B1 RbBr, neutral Rb monovacancy, cell size N_atoms = 32 by GGA-PBEsol (remark: doubtful) → net μ_spin per cell 0.983 Bohr magnetons
Hf3ZrO8 in Pmm2, neutral Hf monovacancy (site 1 of 2), cell size N_atoms = 24 by GGA-PBEsol → net μ_spin per cell 4 Bohr magnetons, maximum site-projected spin moment 0.913 Bohr magnetons
wurtzite ZnSe in P63mc, Sb substituting for Se, under +2% of biaxial strain in the (0001) plane, 1 in 18 by HSE (remark: doubtful) → net μ_spin per cell 1 Bohr magnetons
MgInAlO4 in Imma, neutral Mg monovacancy, cell size N_atoms = 28 by r²SCAN → net μ_spin per cell 2 Bohr magnetons, maximum site-projected spin moment 0.441 Bohr magnetons
ZrSiO4 in C2, Ga dopant on a Si site, dopant: Ga, 25% by GGA-PBE → net μ_spin per cell 1 Bohr magnetons, maximum site-projected spin moment 0.396 Bohr magnetons
Al6PAs2Sb3 in Pm, neutral As monovacancy (site 1 of 2), cell size N_atoms = 48 by optB86b-vdW (remark: doubtful) → net μ_spin per cell 0.246 Bohr magnetons, maximum site-projected spin moment 0.014 Bohr magnetons
fluorite CaF2, neutral Ca monovacancy, cell size N_atoms = 48 by GGA-PBEsol → net μ_spin per cell 2 Bohr magnetons, maximum site-projected spin moment 0.148 Bohr magnetons
HfSnO4 in I41md, N dopant on an O site (next to 2 Hf and 1 Sn), dopant: N, 12.5% by r2SCAN+rVV10 → net μ_spin per cell 1 Bohr magnetons, maximum site-projected spin moment 0.580 Bohr magnetons
Al5P2As3 in R3m, neutral Al monovacancy (site 3 of 5), cell size N_atoms = 70 by r²SCAN → net μ_spin per cell 3 Bohr magnetons, maximum site-projected spin moment 0.310 Bohr magnetons
wurtzite AlN in P63mc, neutral Al monovacancy, cell size N_atoms = 36 by PBE+D3(BJ) → net μ_spin per cell 3 Bohr magnetons, maximum site-projected spin moment 0.219 Bohr magnetons
cubic K3Sb in Fm-3m, neutral K monovacancy (next to 4 K and 4 Sb), cell size N_atoms = 32 by GGA-PBEsol → net μ_spin per cell 1 Bohr magnetons, maximum site-projected spin moment 0.059 Bohr magnetons
GeTiO4 in P-421m, Nb dopant on a Ti site, substituted fraction x = 1/4 by AM05 (remark: doubtful: the moment doesn't fit the electron count, so bands are partly filled on this k-mesh) → net μ_spin per cell 0.776 Bohr magnetons, maximum site-projected spin moment 0.355 Bohr magnetons